Ga11Al12Ge2As23 [P3m1] by r2SCANh -> calculated E_gap with SO coupling 0.76 eV, volumetric mass density 4.50 g/cm^3, E_compound − E_competing phases 37 meV per atom
Tl₁₀Sr₁₂O₁₇ (thallium strontium oxide) [C2/m] by HSE06 -> calculated E_gap with SO coupling 2.74 eV, E_compound − E_competing phases 16 meV per atom
Ti7Sn16TeO48 [Fmmm] by HSE06 -> calculated E_gap with SO coupling 1.86 eV, volumetric mass density 6.22 g/cm^3, E_compound − E_competing phases 57 meV per atom
Cu₄Mg₈Al₃SiSe₁₆ [P1] by r2SCANh -> calculated E_gap with SO coupling 1.49 eV, volumetric mass density 3.94 g/cm^3, E_compound − E_competing phases 65 meV per atom
Lu7HfW11SbO48 [P1] by HSE06 -> calculated E_gap with SO coupling 4.96 eV
Cu₁₅IrB₁₆S₃₂ [P4̄] by r2SCANh -> calculated E_gap with SO coupling 1.44 eV, volumetric mass density 4.32 g/cm^3, E_compound − E_competing phases 40 meV per atom
Li₁₂Hf₅TiN₁₂ (lithium hafnium titanium nitride) [P1] by r2SCANh -> calculated E_gap with SO coupling 2.54 eV, volumetric mass density 6.82 g/cm^3, E_compound − E_competing phases 11 meV per atom
Bi₂Mg₁₅Cd₈Se₂₃ (bismuth magnesium cadmium selenide) [P1] by HSEsol -> calculated E_gap with SO coupling 0.79 eV, volumetric mass density 4.43 g/cm^3, E_compound − E_competing phases 91 meV per atom
TlAgZn7Be7S16 [Cm] by r2SCANh -> calculated E_gap with SO coupling 1.77 eV, E_compound − E_competing phases 76 meV per atom
GeSi7C8 [P3m1] by HSE06 -> calculated E_gap with SO coupling 3.16 eV
Na₃Ba₄AgTe₄F₄ [P4̄2m] by HSE06 -> calculated E_gap with SO coupling 2.91 eV
ordered CaHg₂.₅Cd₂.₅O₆HCl [R3m] by HSE06+D3 -> calculated E_gap with SO coupling 2.41 eV, E_compound − E_competing phases 27 meV per atom
Mg₃₀HgZnSe₃₁ (magnesium mercury zinc selenide) [Cm] by HSE06 -> calculated E_gap with SO coupling 2.32 eV
Cs₈(NO₂)(N₃)₇ [P4₂cm] by HSE06 -> calculated E_gap with SO coupling 4.28 eV
Mg₇Cd₈Zn₁₆SnTe₃₂ [P4̄2m] by HSE06 -> calculated E_gap with SO coupling 1.04 eV, volumetric mass density 5.11 g/cm^3, E_compound − E_competing phases 30 meV per atom
PbHf₁₅O₃₂ (lead hafnium oxide) [P1] by HSE06 -> calculated E_gap with SO coupling 3.95 eV
Na21Sr2O(CN2)11(NH2) [Cm] by HSE06 -> calculated E_gap with SO coupling 4.18 eV
Ag₄PbMg₁₃In₂Te₂₀ [I4̄] by HSE06 -> calculated E_gap with SO coupling 0.75 eV
Ag₃₁Cu(SO₄)₈Te₈ [P1] by r2SCANh -> calculated E_gap with SO coupling 1.64 eV, volumetric mass density 6.48 g/cm^3, E_compound − E_competing phases 5 meV per atom
AgIn₂₃Sb₈S₄₈ [Pm] by HSEsol -> calculated E_gap with SO coupling 1.85 eV, volumetric mass density 4.64 g/cm^3, E_compound − E_competing phases 57 meV per atom
Mg5OsTe36O78 [P3] by HSE06 -> calculated E_gap with SO coupling 1.06 eV
CuZn14InS16 [I-42m] by r2SCANh -> calculated E_gap with SO coupling 2.25 eV, volumetric mass density 4.21 g/cm^3, E_compound − E_competing phases 13 meV per atom
Li₂Ca₁₃Ge₁₈N₃₂ [C2] by HSE06 -> calculated E_gap with SO coupling 3.08 eV
Y8In7SbO24 [P-1] by r2SCANh -> calculated E_gap with SO coupling 2.58 eV, volumetric mass density 6.44 g/cm^3, E_compound − E_competing phases 99 meV per atom